{"compound": "SrCuScSe3", "space_group": "P21/m", "method": "HSE06", "theoretical least direct gap [eV]": 1.30, "theoretical band gap with spin-orbit coupling [eV]": 1.29}
{"compound": "K₃SnTe₃", "space_group": "P2₁/c", "method": "r²SCAN+rVV10", "theoretical least direct gap [eV]": 1.66, "theoretical band gap with spin-orbit coupling [eV]": 1.54}
{"compound": "Cs₂Zn₃SnAs₄", "space_group": "C222", "method": "HSE06", "theoretical least direct gap [eV]": 0.44, "theoretical band gap with spin-orbit coupling [eV]": 0.33, "theoretical least direct gap with spin-orbit coupling [eV]": 0.33}
{"compound": "RbLi₂PuI₆", "space_group": "R3", "method": "HSE06", "theoretical least direct gap [eV]": 2.80}
{"compound": "RbAs₂S₄", "space_group": "P1̄", "method": "HSE06", "theoretical least direct gap [eV]": 2.76, "theoretical band gap with spin-orbit coupling [eV]": 2.47}
{"compound": "C₈H₃Cl₃N₂O₂", "space_group": "P1̄", "method": "r²SCAN+rVV10", "theoretical least direct gap [eV]": 3.18}
{"compound": "K₃Sc₂PuS₆", "space_group": "C2/m", "method": "HSE06", "theoretical least direct gap [eV]": 2.52}
{"compound": "C₁₇H₁₆ClNO₂", "space_group": "P1̄", "method": "HSE06", "theoretical least direct gap [eV]": 3.66, "theoretical band gap with spin-orbit coupling [eV]": 3.63}
{"compound": "Cu(IO₃)₂", "space_group": "P2₁/m", "method": "HSE06", "theoretical least direct gap [eV]": 3.73, "theoretical band gap with spin-orbit coupling [eV]": 3.44}
{"compound": "KNpH₂Br₈", "space_group": "P1̄", "method": "r²SCAN+rVV10", "theoretical least direct gap [eV]": 0.87, "theoretical band gap with spin-orbit coupling [eV]": 0.76}
{"compound": "Cu₃Fe(PO₄)₄", "space_group": "Pm", "method": "HSE06", "theoretical least direct gap [eV]": 1.20}
{"compound": "Li₂Tl₃NpF₉", "space_group": "P3̄m1", "method": "HSE06", "theoretical least direct gap [eV]": 3.79}
{"compound": "C₁₅H₁₃F₂NO₄", "space_group": "P1̄", "method": "HSE06", "theoretical least direct gap [eV]": 3.42, "theoretical band gap with spin-orbit coupling [eV]": 3.34}
{"compound": "RbBeSnBr₅", "space_group": "C2/c", "method": "r²SCAN+rVV10", "theoretical least direct gap [eV]": 2.84, "theoretical band gap with spin-orbit coupling [eV]": 2.51}
{"compound": "FrTl₄Br₅", "space_group": "Immm", "method": "HSE06", "theoretical least direct gap [eV]": 3.32, "theoretical band gap with spin-orbit coupling [eV]": 3.02, "theoretical least direct gap with spin-orbit coupling [eV]": 3.07}
{"compound": "Na3Sm3HfS8", "space_group": "R-3m", "method": "r²SCAN", "remark": "4f levels left out", "theoretical least direct gap [eV]": 2.24, "theoretical band gap with spin-orbit coupling [eV]": 2.18, "theoretical least direct gap with spin-orbit coupling [eV]": 2.18}
{"compound": "Na₂CuFeO₄", "space_group": "P2/m", "method": "r²SCAN+U", "theoretical least direct gap [eV]": 0.76}
{"compound": "KCrSe2", "space_group": "R-3m", "method": "HSE06", "theoretical least direct gap [eV]": 2.18}
{"compound": "CoSc₇Cl₁₂", "space_group": "R3̄", "method": "HSE06", "theoretical least direct gap [eV]": 0.67, "theoretical band gap with spin-orbit coupling [eV]": 0.65, "theoretical least direct gap with spin-orbit coupling [eV]": 0.67}
{"compound": "C15H12Br2O3", "space_group": "P-1", "method": "r²SCAN+rVV10", "theoretical least direct gap [eV]": 2.94}
{"compound": "CsK₂CdI₅", "space_group": "I4/mcm", "method": "HSE06", "theoretical least direct gap [eV]": 3.68, "theoretical band gap with spin-orbit coupling [eV]": 3.36, "theoretical least direct gap with spin-orbit coupling [eV]": 3.44}
{"compound": "BeSnAsP", "space_group": "I2₁2₁2₁", "method": "HSE06", "theoretical least direct gap [eV]": 1.55, "theoretical band gap with spin-orbit coupling [eV]": 1.33, "theoretical least direct gap with spin-orbit coupling [eV]": 1.50}
{"compound": "K₂HgPt(CN)₆·2H₂O", "space_group": "P2₁/c", "method": "HSE06", "theoretical least direct gap [eV]": 3.78, "theoretical band gap with spin-orbit coupling [eV]": 3.48, "theoretical least direct gap with spin-orbit coupling [eV]": 3.48}
{"compound": "CrB₂O₄", "space_group": "C2/c", "method": "r²SCAN+U", "theoretical least direct gap [eV]": 1.58}
{"compound": "Ca₆N₂Te₃", "space_group": "R3̄c", "method": "HSE06", "theoretical least direct gap [eV]": 2.85, "theoretical band gap with spin-orbit coupling [eV]": 2.77, "theoretical least direct gap with spin-orbit coupling [eV]": 2.77}
{"compound": "Rb₂TiSb₂", "space_group": "Ibam", "method": "HSE06", "theoretical least direct gap [eV]": 0.69, "theoretical band gap with spin-orbit coupling [eV]": 0.66, "theoretical least direct gap with spin-orbit coupling [eV]": 0.68}
{"compound": "K₂TlDyI₆", "space_group": "R3", "method": "r²SCAN+rVV10", "remark": "4f levels left out", "theoretical least direct gap [eV]": 3.49, "theoretical band gap with spin-orbit coupling [eV]": 3.07, "theoretical least direct gap with spin-orbit coupling [eV]": 3.16}
{"compound": "CaTeO₃", "space_group": "P2₁/c", "method": "HSE06", "theoretical least direct gap [eV]": 4.44, "theoretical band gap with spin-orbit coupling [eV]": 4.43, "theoretical least direct gap with spin-orbit coupling [eV]": 4.43}
{"compound": "K₃ICl₂", "space_group": "P3̄m1", "method": "HSE06", "theoretical least direct gap [eV]": 4.78, "theoretical band gap with spin-orbit coupling [eV]": 4.44, "theoretical least direct gap with spin-orbit coupling [eV]": 4.44}
{"compound": "KOH·4H₂O", "space_group": "P2₁/c", "method": "HSE06", "theoretical least direct gap [eV]": 6.73, "theoretical band gap with spin-orbit coupling [eV]": 6.67}
{"compound": "Ba₂TeO₅", "space_group": "C2/c", "method": "HSE06", "theoretical least direct gap [eV]": 4.34, "theoretical band gap with spin-orbit coupling [eV]": 4.34, "theoretical least direct gap with spin-orbit coupling [eV]": 4.34}
{"compound": "LuYSi₂O₇", "space_group": "C2", "method": "HSE06", "theoretical least direct gap [eV]": 6.57, "theoretical band gap with spin-orbit coupling [eV]": 6.51}